Formula; System; Method; Remark; ΔBE(O 1s) relative to the O mean in the defect-free film [eV]
am-InGaZnO₄; "O atom (neighbours Ga at 1.85 Å (which has 4 O), In at 2.19 Å (6 O), In at 2.23 Å (6 O), In at 2.63 Å (6 O); 3.93 Å from the defect) at an O vacancy (charge +2; the missing O was bonded to 2 Ga and 1 Zn; nearest metals Ga at 2.3 Å, Zn at 2.4 Å, Ga at 2.4 Å, Ga at 3.1 Å and In at 3.5 Å)"; LAK ΔSCF on r2SCAN geometries; "not checked against measurements; a learned potential made the glass; without the cell's charged background, about 0.2 eV higher per unit of positive charge"; -0.07